* CdSc2ZrO (space group P4/mmm), same cell size and shape as MgSc2ZrO: DFT (r2SCAN) (remark: without LO-TO splitting) highest zone-center phonon frequency 457 cm-1
* WMoCrC3 (space group P-6): PET-OMat-S (machine-learned potential) (remark: without LO-TO splitting) highest zone-center phonon frequency 676 cm-1
* K4HClBr2 (space group P2/m): DFT-PBEsol (remark: without LO-TO splitting) highest zone-center phonon frequency 469 cm-1
* Ni5Al (space group Cmmm), [001] axis strained uniaxially by -3%: DFT-PBEsol (remark: without LO-TO splitting) highest zone-center phonon frequency 352 cm-1
* ordered Zn0.2Hg0.8S0.2Se0.2Te0.6 (space group Cm): DFT-PBEsol (remark: without LO-TO splitting) highest zone-center phonon frequency 236 cm-1
* Mg4HgZnTe6 (space group P3m1), same cell size and shape as Cd4HgZnTe6: DFT-PBEsol (remark: without LO-TO splitting) highest zone-center phonon frequency 271 cm-1
* L12 Fe3Ga, -2% equibiaxial strain in (001): DFT-PBEsol (remark: without LO-TO splitting) highest zone-center phonon frequency 313 cm-1
* SO3 (space group P21/c), +3% equibiaxial strain in (010): HSE06+D3(BJ) (remark: without LO-TO splitting) highest zone-center phonon frequency 1560 cm-1